First-principles data

Within r2SCAN on r2SCAN+rVV10 geometries, a free-standing (100) film of 6 cation layers cut from polar orthorhombic (Pca21) HfO2 (polar axis c, 1×2 cell, bare, doped with 2 Al for Hf and 1 O vacancy per 51 Å² cell, dopants in the outermost cation layer) (remark: the same calculation in r2SCAN+rVV10 missed its lab check; the doped film is only metastable; the doped film is only metastable with the dopants in the middle) is found to have a dopant site energy relative to the mid-film position (negative = more stable) of -1.165 eV per Al.
a T-phase (P42/nmc) ZrO$_2$ (101) film with 6 layers of metal ions and vacuum on both sides (indexed to lattice parameters 3.6, 3.6 and 5.2 Å, clean slab, each 45 Å² surface cell containing 1 O vacancy and 2 Al on outermost-layer Zr sites) was studied in r2SCAN+rVV10 (remark: this method missed its lab check; the doped film is only metastable with the dopants in the middle), where its dopant site energy relative to the mid-film position (negative = more stable) equals -0.670 eV per Al.